DFT results

At the DFT-PBEsol level, Mg3Sb2P4 [P-43m] shows a calculated energy band gap of 0.00 eV. According to MACE-MPA-0 (machine-learned potential), TiPdPtNiSi4 [Pm] (2 + 2 superlattice) has a heat of formation of -0.52 eV atom⁻¹. At the BLYP level, MoTiC [P3m1] (remark: doubtful: it includes the strain energy of another functional's geometry) shows a heat of formation of -0.50 eV atom⁻¹. According to PET-MAD-S 1.6 (machine-learned potential), YLaCF [P3m1] (3/3 superlattice) has a bulk modulus B of 75 GPa. According to GFN1-xTB (tight binding), Ni2Co2Si3Ge [P1] (2/2 superlattice) has a bulk modulus B of 125 GPa. According to DFT-r2SCAN, Mg2Zn2S3Se [Cm] (4 + 4 superlattice) has a mean separation ⟨d⟩ between zinc and its 4 closest neighbors of 2.380 Å and a mean separation ⟨d⟩ between magnesium and its 4 closest neighbors of 2.463 Å. At the DFT-PBE level, BiLi4Ag2Sb [P4/mmm] (1/1 superlattice) (remark: doubtful: the cells may differ in a second way, such as a distortion that only some of them made, so their differences needn't come from the stated change) shows a volume per atom of 18.8 A^3/atom. According to rev-vdW-DF2, a sheet of GeSb2S4 (two layers, parallel, S over Sb) has a DOS near EF (about ±0.2 eV) of 0.117 states/eV per atom and an interlayer binding energy Eb of the two sheets of 0.296 J/m^2. According to DFT-PBEsol, Ni2PdCoGe2Si2 [Pmm2] (1/1 superlattice) has a volume per atom of 12.6 A^3/atom. At the DFT-r2SCAN level, SnCsIClBr [Pmmm] (1/1 superlattice) shows a reciprocal of the direction-averaged inverse hole effective mass of 0.062 m_e. According to DFT-PBEsol, GaAlSc2N4 [Cm] (1/1 superlattice) has a reciprocal of the direction-averaged inverse hole effective mass of 0.426 m_e. According to PET-OMat-S (machine-learned potential), PbSiC2 [P63mc] has a volume per atom of 14.4 A^3/atom. At the PBE+D3(BJ) level, a free-standing 2D crystal of ordered AlSe0.5S0.5 (bilayer, 0° twist, Se at the hollow site) (remark: doubtful) shows an EA of 4.12 eV. According to optB88-vdW, ordered PdSi0.5Ge0.5 [Pmc21] (1/1 superlattice) (remark: doubtful: it includes the strain energy of another functional's geometry) has a heat of formation of -0.42 eV atom⁻¹. According to MACE-MPA-0+D3(BJ) (machine-learned potential), a free-standing 2D crystal of MoS2 (bilayer, one layer rotated by 180°, S at the hollow site) has an interlayer binding energy Eb of the two sheets of 0.573 J/m^2. At the DFT-PBEsol level, Ga2Al2Ba [Cmm2] (2/2 superlattice) shows a mean separation ⟨d⟩ between gallium and its 4 closest neighbors of 2.648 Å. According to PET-MAD-S 1.6 (machine-learned potential), Mo2W [Fmmm] has a volume per atom of 15.9 A^3/atom. According to DFT-PBE, ordered In0.75Al0.25As [Amm2] has a volume per atom of 28.0 A^3/atom. At the DFT-PBE level, RuIr [P4/mmm] (1 + 1 superlattice) shows a volume per atom of 14.1 A^3/atom. According to r2SCAN+D3(BJ), Be4IBr6Cl [Pm] (1 + 1 superlattice) has a CBM effective mass of 0.55 m_e. According to DFT-PBE, AlIn2As2Sb [Imm2] has a theoretical density of 4.925 g/cm³, a mean nearest-neighbor separation of 2.636 Å, a cell length a of 4.360 Å, a lattice constant b of 4.396 Å, a c-axis length of 18.58 Å and a mean separation ⟨d⟩ between indium and its 4 closest neighbors of 2.718 Å. At the DFT-PBEsol level, Ta4NiCo [P4/nmm] (2/2 superlattice) shows a DOS near EF (about ±0.4 eV) of 1.239 states/eV per atom. At the PBE+D3(BJ) level, a free-standing 2D crystal of ordered In0.5Ga0.5S (2L, parallel orientation, S eclipsing S) shows a cell length a of 3.724 Å, a mean nearest-neighbor separation of 2.445 Å, a thickness t measured between outermost atomic centres of 13.52 Å and a centre-to-centre interlayer spacing of 8.570 Å. At the MS2 level, W4GeSi7 [Imm2] shows a calculated energy band gap of 0.00 eV.